Simulation summary

According to r2SCAN, VFeB (space group Cmcm) has a crystal density of 6.58 g cm⁻³, an energy above the lowest-energy combination of other phases of 50 meV atom⁻¹, an atomization energy per atom of 5.74 eV atom⁻¹ and a D(EF) of 0.42 per eV per atom.
According to r²SCAN+U, tetragonal Li₂MnSnO₄ (lithium manganese tin oxide) (space group I4̄m2, No. 119) has a crystal density of 5.00 g cm⁻³ and an energy above the lowest-energy combination of other phases of 25 meV atom⁻¹.
At the r2SCAN level, orthorhombic CsRb₂Mo₃Re₃As₆ (space group Amm2, No. 38) (spin-unpolarized) shows a crystal density of 6.03 g cm⁻³ and an atomization energy per atom of 4.32 eV atom⁻¹.
According to r²SCAN+rVV10, tetragonal SrS·2H₂O (space group P4mm, No. 99) has a crystal density of 2.89 g cm⁻³, an energy above the lowest-energy combination of other phases of 12 meV atom⁻¹ and an atomization energy per atom of 3.92 eV atom⁻¹.
According to r²SCAN+U, tetragonal Cs₂K₂Ni₃F₁₀ (cesium potassium nickel fluoride) (space group I4/mmm, No. 139) has a crystal density of 4.64 g cm⁻³ and an energy above the lowest-energy combination of other phases of 43 meV atom⁻¹.
At the r2SCAN level, Cu2CdO4 (space group Fd-3m) shows a crystal density of 6.40 g cm⁻³, an energy above the lowest-energy combination of other phases of 90 meV atom⁻¹ and an atomization energy per atom of 3.67 eV atom⁻¹.
At the r²SCAN+rVV10 level, orthorhombic MnCoB₄ (manganese cobalt boride) (space group Pmn2₁, No. 31) shows a crystal density of 6.07 g cm⁻³, an energy above the lowest-energy combination of other phases of 101 meV atom⁻¹ and an atomization energy per atom of 5.80 eV atom⁻¹.
According to r2SCAN, monoclinic KPt₂ScS₆ (potassium platinum scandium sulfide) (space group C2/m, No. 12) has a crystal density of 4.35 g cm⁻³ and an atomization energy per atom of 4.45 eV atom⁻¹.
At the r2SCAN level, tetragonal NiAlGe (nickel aluminum germanide) (space group I4/mmm, No. 139) shows a crystal density of 5.89 g cm⁻³, an energy above the lowest-energy combination of other phases of 136 meV atom⁻¹, an atomization energy per atom of 4.36 eV atom⁻¹ and a D(EF) of 0.34 per eV per atom.
At the r²SCAN+U level, Cs3CoO4 (space group C2/m) shows a crystal density of 4.51 g cm⁻³.
According to r²SCAN+rVV10, tetragonal RbNaIn₂Te₄ (rubidium sodium indium telluride) (space group P4/nbm, No. 125) has a crystal density of 5.26 g cm⁻³, an energy above the lowest-energy combination of other phases of 13 meV atom⁻¹ and an atomization energy per atom of 2.96 eV atom⁻¹.
According to r2SCAN, tetragonal CaY₂Ni₂Si₄ (calcium yttrium nickel silicide) (space group I4₁/amd, No. 141) has a crystal density of 4.45 g cm⁻³, an energy above the lowest-energy combination of other phases of 100 meV atom⁻¹, an atomization energy per atom of 4.99 eV atom⁻¹ and a D(EF) of 0.50 per eV per atom.
At the r2SCAN level, orthorhombic TiNb₂Au intermetallic (space group Ama2, No. 40) shows a crystal density of 10.32 g cm⁻³, an energy above the lowest-energy combination of other phases of -8 meV atom⁻¹, an atomization energy per atom of 5.49 eV atom⁻¹ and a D(EF) of 0.72 per eV per atom.
According to r²SCAN+U, triclinic manganese chromate (space group P1, No. 1) has a crystal density of 4.94 g cm⁻³ and an energy above the lowest-energy combination of other phases of 53 meV atom⁻¹.
At the r2SCAN level, hexagonal Li₄OsIr intermetallic (space group P6₃/mmc, No. 194) shows a crystal density of 7.85 g cm⁻³, an atomization energy per atom of 3.60 eV atom⁻¹ and a D(EF) of 0.54 per eV per atom.
According to PBE, hexagonal ZrMn₆Sn₆ intermetallic (space group P6/mmm, No. 191) has a crystal density of 8.31 g cm⁻³, an energy above the lowest-energy combination of other phases of 23 meV atom⁻¹, an atomization energy per atom of 3.82 eV atom⁻¹ and a D(EF) of 0.28 per eV per atom.
At the r2SCAN level, monoclinic lithium disilicate (space group C2/c, No. 15) shows a crystal density of 2.44 g cm⁻³ and an atomization energy per atom of 5.80 eV atom⁻¹. As measured, Li2Si2O5 (phase not stated) has a density of 2.45 g/cm³ (single crystal).
At the r²SCAN+U level, rhombohedral CaMnO₂ (calcium manganese oxide) (space group R3̄m, No. 166) shows a crystal density of 4.30 g cm⁻³ and an energy above the lowest-energy combination of other phases of 22 meV atom⁻¹.
According to r2SCAN, monoclinic Cs₃Cu₈Se₆ (cesium copper selenide) (space group C2/m, No. 12) has a crystal density of 5.99 g cm⁻³, an energy above the lowest-energy combination of other phases of 17 meV atom⁻¹, an atomization energy per atom of 3.41 eV atom⁻¹ and a D(EF) of 0.32 per eV per atom.
According to r2SCAN, hexagonal La₈Ni₄Al₄I₃ (lanthanum nickel aluminum iodide) (space group P6̄m2, No. 187) has a crystal density of 5.23 g cm⁻³, an energy above the lowest-energy combination of other phases of 49 meV atom⁻¹, an atomization energy per atom of 4.30 eV atom⁻¹ and a D(EF) of 0.61 per eV per atom.
At the r2SCAN level, Pd6Sn2Sb (space group P-62m) shows a crystal density of 10.73 g cm⁻³, an energy above the lowest-energy combination of other phases of -1 meV atom⁻¹, an atomization energy per atom of 4.24 eV atom⁻¹ and a D(EF) of 0.22 per eV per atom.
At the r2SCAN level, orthorhombic SmCd₂Ga₂ intermetallic (space group Imma, No. 74) shows a crystal density of 8.05 g cm⁻³, an energy above the lowest-energy combination of other phases of 57 meV atom⁻¹ and a D(EF) of 0.34 per eV per atom.
According to r²SCAN+rVV10, Li2CuO2 (space group Immm) has a crystal density of 3.79 g cm⁻³, an energy above the lowest-energy combination of other phases of -28 meV atom⁻¹ and an atomization energy per atom of 4.19 eV atom⁻¹. In experiments on it, the density is 3.68 g/cm³ (single crystal, X-ray diffraction).
According to r²SCAN+rVV10, Cs2Bi2ZrSe6 (space group P-31m) has a crystal density of 5.56 g cm⁻³ and an atomization energy per atom of 3.73 eV atom⁻¹.